RPBE//rev-vdW-DF2 gives the reaction Rh(acac)(cod)* + O* → Rh(CH3C(O)CHC(CH2)O)(cod)* + OH* on Rh(111) precovered with 7.6 O per nm² (1.57 nm² cell, acac: acetylacetonate, cod: 1,5-cyclooctadiene) (remark: the layer has a lower arrangement that the search missed; the layer rearranges into a higher form than its reference, and a lower one may exist; the search may have missed a lower arrangement of the layer; the clean surface's cell may differ in width; it binds differently on the clean surface) a ΔEa,app (covered − clean), with gas-phase reference states of 2.39 eV.
RPBE//rev-vdW-DF2 predicts that the reaction CH3OH* → CH3O* + H* on Ru(0001) precovered with 1.9 (MeCp) per nm² (1.59 nm² cell) (remark: the clean surface's cell may differ in width) has a ΔEa,app (covered − clean), with gas-phase reference states of 0.03 eV.
RPBE//rev-vdW-DF2 predicts that the reaction MoO2(acac)2* → MoO(acac)2* + O* on Mo(321) precovered with 5.4 Al per nm² (1.67 nm² cell, acac: acetylacetonate) (remark: the clean surface was searched harder than the layer) has a ΔEa,app (covered − clean), with gas-phase reference states of 1.02 eV.